DFT results

According to rev-vdW-DF2, the band of the rock of CH3 bonded to C (mixed with the rock of CH2 bonded to C and N; the higher in wavenumber of 2 such; one mode per cell) at the reacting site before the step O-H* + O-SiH2(NEt2)* → (O)2SiH2* + HNEt2 (earlier: SiH2(NEt2)2 binds at O-H and loses NEt2 as HNEt2) on amorphous InGaZnO4 with a surface OH density of 6.9 nm⁻² (lateral cell size 1.2 nm²) (remark: such values missed their lab check in r2SCAN+rVV10; one small patch, and a learned potential made the glass) has a harmonic wavenumber of 1096 cm-1.

According to rev-vdW-DF2, the band of the Si-O stretch of OH bonded to La and Si (mixed with the Si-O stretch of OH bonded to Si; one mode per cell) at the reacting site before the step La-O-H* + HfCl4 → La-O-HfCl3* + HCl (earlier: LaCp3 binds at O-H and loses Cp as CpH, then H2O replaces the grafted group's Cp with OH, releasing CpH (twice)) on α-cristobalite SiO2(101) surface with 4.9 single silanol groups per nm² (lateral cell size 1.6 nm²) (remark: such values missed their lab check in r2SCAN+rVV10; other bonds also changed, which the equation doesn't show) has a harmonic wavenumber of 860 cm-1.

At the r2SCAN+rVV10 level, the band of the O-H stretch of weakly hydrogen-bonded OH bonded to two Al (the higher in wavenumber of 2 such; one mode per cell) at the reacting site before the step O-SiMe3* + Al2Me6 → O-Al2Me5* + SiMe4 (earlier: SiMe3(NMe2) binds at O-H and loses NMe2 as HNMe2) on hydroxylated α-Al2O3(0001) slab bearing 15.3 bridging OH per square nanometer of surface (lateral cell size 1.4 nm²) (remark: such values missed their lab check in r2SCAN+rVV10) shows a harmonic wavenumber of 3890 cm-1 and a harmonic wavenumber with D in place of H of 2831 cm-1.

At the HSE06 at r2SCAN's lattice level, the (P_Si + B_Si) complex in β-Si3N4 (charge +1, C1 symmetry, local vibrational mode: the highest of 2 found about its light atoms, in a phonon gap) (remark: its lab check passed, but had no case like this; the defect has a further local mode, which wasn't calculated) shows a harmonic wavenumber (84-site cell, one k-point) of 814 cm-1.

At the PBEsol level, the band of the symmetric Ru-N stretch of NH2 bonded to two Ru (one mode per cell) at the reacting site after the step NH3 → NH2* + H* (NH3 dissociates at a bond to H) on bare (0001)-oriented Ru (lateral cell size 1.0 nm²) (remark: such values missed their lab check in r2SCAN+rVV10; the product may have lower forms) shows a harmonic wavenumber of 525 cm-1.

At the PBEsol level, the band of the symmetric Hf-F stretch of F bonded to two Hf (one mode per cell) on amorphous HfO2 with a surface F coverage of 6.7 nm⁻² (lateral cell size 1.2 nm²) (remark: such values missed their lab check in r2SCAN+rVV10; one small patch, and a learned potential made the glass) shows a harmonic wavenumber of 493 cm-1.

According to r²SCAN, Al on Ga's site in wurtzite GaN in P63mc (charge 0, C3v symmetry, local vibrational mode: the 2nd highest of 2, in a phonon gap) (remark: its lab check passed, but had no case like this) has a harmonic wavenumber of 390 cm-1.

At the PBEsol level, the band of the in-plane vibration of H bonded to three Mo (the lower in wavenumber of 2 such; one mode per cell) at the reacting site after the step N2H4 → NHNH2* + H* (N2H4 dissociates at a bond to H) on bare (110)-oriented Mo (lateral cell size 1.1 nm²) (remark: such values missed their lab check in r2SCAN+rVV10; the product may have lower forms) shows a harmonic wavenumber of 800 cm-1.